Calculated properties

crystal & symmetry & method & remark & formation energy referenced to the R-3 phases of LiAsO$_3$ and LiBiO$_3$ [meV atom⁻¹] \\
\hline
Li2BiAsO6 & R3 & AM05 & doubtful: it includes the strain energy of another functional's geometry & 14.27 \\